Simulation summary

Q: What does r2SCAN give for Cr as a dilute alloying solute in tetragonal TmMn₁₂ [No. 119] (remark: it replaces Mn; 4f moments left out)?
A: The solution enthalpy at the solid solubility limit is 0.09 eV, the solute relaxation volume is 0.5 Å³ per solute atom and the μ_solute is 3.1 μ_B.

Q: What does r2SCAN give for Cr as a dilute alloying solute in orthorhombic V₂IrB₂ [No. 58] (remark: it replaces V)?
A: The solution enthalpy at the solid solubility limit is 0.06 eV, the solute relaxation volume is -0.4 Å³ per solute atom and the μ_solute is 1.6 μ_B.

Task: estimate the r2SCAN result for a dilute As solute in C40 NbSi2 [P6222] (remark: it replaces Si).
Answer: solution enthalpy at the solid solubility limit 0.66 eV and solute relaxation volume 2.1 Å³ per solute atom

Q: What does r2SCAN give for a dilute Bi solute in La3Ir3O11 [Pn-3] (remark: it replaces La)?
A: The solution enthalpy at the solid solubility limit is -0.25 eV and the solute relaxation volume is -0.9 Å³ per solute atom.

Task: estimate the r2SCAN result for As as a dilute alloying solute in trigonal Ti₆O [No. 163] (remark: it replaces Ti).
Answer: solution enthalpy at the solid solubility limit 2.32 eV and solute relaxation volume -1.5 Å³ per solute atom

Task: estimate the r2SCAN result for a dilute As solute in Sc5Ge4 [Pnma] (remark: it replaces Ge).
Answer: solution enthalpy at the solid solubility limit -0.02 eV and solute relaxation volume 2.3 Å³ per solute atom

Q: What does r2SCAN give for a dilute Fe solute in beta1-Cu3Al [Fm-3m] (remark: it replaces Cu)?
A: The solution enthalpy at the solid solubility limit is 0.56 eV, the solute relaxation volume is 1.3 Å³ per solute atom and the μ_solute is 2.9 μ_B.

Q: What does r2SCAN give for Bi as a dilute alloying solute in tetragonal ZrCuGe₂ [No. 129] (remark: it replaces Ge)?
A: The solution enthalpy at the solid solubility limit is 0.82 eV and the solute relaxation volume is 11.5 Å³ per solute atom.

Q: What does r2SCAN give for Rh as a dilute alloying solute in trigonal ditungsten carbide [No. 162] (remark: it replaces W)?
A: The solution enthalpy at the solid solubility limit is 0.95 eV and the solute relaxation volume is -0.2 Å³ per solute atom.

Q: What does r2SCAN give for Ga as a dilute alloying solute in orthorhombic scandium digermanide [No. 63] (remark: it replaces Ge)?
A: The solution enthalpy at the solid solubility limit is 0.11 eV and the solute relaxation volume is -0.2 Å³ per solute atom.

Task: estimate the r2SCAN result for a dilute B-for-Si substitution in monoclinic Fe₂Al₃Si₃ [No. 14].
Answer: solution enthalpy at the solid solubility limit 0.47 eV and solute relaxation volume -7.6 Å³ per solute atom

Q: What does r2SCAN give for a dilute Co solute in Ti3AlN [Pm-3m] (remark: it replaces Al)?
A: The solution enthalpy at the solid solubility limit is 0.37 eV, the solute relaxation volume is -3.5 Å³ per solute atom and the μ_solute is 1.8 μ_B.

Q: What does r2SCAN give for P as a dilute alloying solute in orthorhombic nickel monosilicide [No. 59] (remark: it replaces Si)?
A: The solution enthalpy at the solid solubility limit is 0.72 eV and the solute relaxation volume is 0.2 Å³ per solute atom.

Q: What does r2SCAN give for a dilute Sc solute in La5Ir2 [C2/c] (remark: it replaces La)?
A: The solution enthalpy at the solid solubility limit is 0.24 eV and the solute relaxation volume is -8.5 Å³ per solute atom.

Q: What does r2SCAN give for Sn as a dilute alloying solute in tetragonal La₉Ru₄In₅ [No. 139] (remark: it replaces In)?
A: The solution enthalpy at the solid solubility limit is 0.09 eV and the solute relaxation volume is -1.2 Å³ per solute atom.

Task: estimate the r2SCAN result for Zr as a dilute alloying solute in D03 triiron silicide (remark: it replaces Fe).
Answer: solution enthalpy at the solid solubility limit 2.26 eV, solute relaxation volume 7.3 Å³ per solute atom and μ_solute -0.3 μ_B

Q: What does r2SCAN give for a dilute Bi solute in SrCuSn2 [Cmcm] (remark: it replaces Sn)?
A: The solution enthalpy at the solid solubility limit is 0.36 eV and the solute relaxation volume is 6.6 Å³ per solute atom.

Q: What does r2SCAN+rVV10 give for Pd as a dilute alloying solute in cubic ordered InSb₀.₂₅As₀.₇₅ [No. 215] (remark: it replaces As)?
A: The solution enthalpy at the solid solubility limit is 2.14 eV and the solute relaxation volume is -6.1 Å³ per solute atom.

Q: What does r2SCAN give for Ni as a dilute alloying solute in hexagonal Co₃Ru [No. 187] (remark: it replaces Ru)?
A: The solution enthalpy at the solid solubility limit is -0.42 eV and the solute relaxation volume is -3.6 Å³ per solute atom.

Task: estimate the r2SCAN result for Ni as a dilute alloying solute in orthorhombic NbCoAs [No. 62] (remark: it replaces Co).
Answer: solution enthalpy at the solid solubility limit 0.04 eV, solute relaxation volume 0.7 Å³ per solute atom and μ_solute 0.2 μ_B

Task: estimate the r2SCAN result for a dilute Fe solute in rock-salt HfN [Fm-3m] (remark: it replaces Hf).
Answer: solution enthalpy at the solid solubility limit 1.72 eV, solute relaxation volume -2.3 Å³ per solute atom and μ_solute 3.1 μ_B

Q: What does r2SCAN give for Sn as a dilute alloying solute in tetragonal Zr₂Cu [No. 139] (remark: it replaces Cu)?
A: The solution enthalpy at the solid solubility limit is 1.02 eV and the solute relaxation volume is 13.0 Å³ per solute atom.

Task: estimate the r2SCAN result for Ti as a dilute alloying solute in L10 CoPt [No. 123] (remark: it replaces Co).
Answer: solution enthalpy at the solid solubility limit 0.52 eV, solute relaxation volume 4.1 Å³ per solute atom and μ_solute -0.3 μ_B

Task: estimate the r2SCAN result for Au as a dilute alloying solute in Heusler Co₂MnSi (remark: it replaces Co).
Answer: solution enthalpy at the solid solubility limit 1.36 eV, solute relaxation volume 11.6 Å³ per solute atom and μ_solute 0.1 μ_B